formula; system; theory; remark; migration energy of the substitutional phosphorus–copper vacancy complex along [-101] [eV]; migration energy of the substitutional phosphorus–copper vacancy complex along [1-21] [eV]
P diffusion along the coincidence interface of Cu(111) with β-Si3N4(0001); matched at 9:1 surface cells, rotated by 0°, Si3N4 strained by -0.3% and -0.3%; GGA-PBEsol; "the same calculation in r2SCAN missed its lab check; an idealized interface"; 1.00; 1.00